Calculated properties

Calculations on a ScGa$_2$AlO$_6$(0 0 1) slab (C2/c) (10.3 Å film) with DFT (r2SCAN) yield a calculated E$_g$ of 3.17 eV.